Calculated properties

(110)-oriented Co4Ga3Ge surface (#123), 10.0 Å film by HSE06 (remark: doubtful) => E_vac − EF 4.16 eV
Al2Ga2P3Sb (#6), B atom occupying a Ga lattice site (B_Ga) (next to 3 P and 1 Sb), 1 in 8 by evGW0@r²SCAN => calculated maximum gap around the Fermi energy 0.986 eV, calculated HOMO-LUMO gap 0.986 eV
CdIn2SnAs4 (I-42m) by HSE06 => calculated Eg 0.30 eV
(100)-oriented B2CLaPt2 surface (#139), 3.8 Å film by PBEsol => E_vac − EF 4.09 eV
(100)-oriented Mg5STe4 surface (#119), 4.5 Å film by HSEsol (remark: doubtful: the cells may differ in a second way, such as a distortion that only some of them made, so their differences needn't come from the stated change) => valence band maximum below the vacuum level 6.11 eV
Al2Cu2InSc2Sn (#65) by rev-vdW-DF2 => density of states within about 0.4 eV of the Fermi energy 0.459 states/eV per atom
wolframite-type MgO4W, As atom occupying a W lattice site (As_W), 1 in 8 by HSE06 => lattice constant a 4.665 angstrom, b-axis lattice constant 5.663 angstrom, unit-cell parameter c 4.917 angstrom, average distance from the dopant site to its 6 nearest neighbors 1.830 angstrom, atomic volume change ΔΩ/Ω0 -0.954 %
(010)-oriented CdO3Sn surface (#11), 6.5 Å film by HSEsol => valence band maximum below the vacuum level 7.18 eV
(110)-oriented Cu2FePt surface (#99), 9.5 Å film by LDA => E_vac − EF 5.17 eV
Mn8Si (I4/mmm), neutral Si-on-Mn antisite (next to 11 Mn and 1 Si), 27-atom cell, Mn-rich by PBEsol (remark: doubtful) => defect formation enthalpy ΔHf 0.34 eV
(100)-oriented InRh3 surface (#139), 3.9 Å film by r²SCAN+SOC => density of states within about 0.2 eV of the Fermi energy 1.387 states/eV per atom
Co3PdNi (Cmcm), (010) surface, 11.2 Å film by r2SCAN => avg. NN distance rNN 2.469 angstrom, film thickness t from the outermost nuclear positions 10.12 angstrom, shortest nearest-neighbor distance 2.446 angstrom